Computed values

Task: estimate the TASK result for near-interface Zn_Hf in an a-HfO2/a-InGa3Zn2O8 stack (1.0 Å from interface 1 in a-HfO2, coordinated by 5 O) (remark: one site in one model; involves a charge at which the stack's own anions bond to each other; the same calculation in HSE06 missed its lab check).
Answer: effective correlation energy U (charge 0) 0.84 eV

Q: What does HSE06 give for interstitial H near the interface of HfSiO4 on Si(001) (0.2 Å into the amorphous HfSiO4 from interface 2, the lower (001) face of Si against HfSiO4, bonded to 1 O at charge +1, bonded to 1 Si at charge -1) (remark: one site in one model; its depth differs with its charge; this method missed its lab check)?
A: The effective correlation energy U (charge 0) is 0.06 eV.

Q: What does HSE06 give for C replacing Si near the SiO2/4H-SiC interfaces on both polar faces (model 3) (Si-face 4H-SiC (0001) with SiO2, interface 1, site 0.8 Å inside the 4H-SiC bonded to 3 C atoms and 1 O atoms) (remark: one site in one model; this method missed its lab check)?
A: The effective correlation energy U (charge 0) is 2.47 eV and the effective correlation energy U (charge -1) is 0.63 eV.

Q: What does TASK give for interstitial O near the interface of amorphous Al2O3 on β-Ga2O3(-201) (4.2 Å into the β-Ga2O3 from interface 1, bonded to 2 O at charge +2, bonded to 3 Ga at charge -2) (remark: one site in one model; not converged with the cell's size; the same calculation in HSE06 missed its lab check)?
A: The effective correlation energy U (charge -1) is -0.41 eV.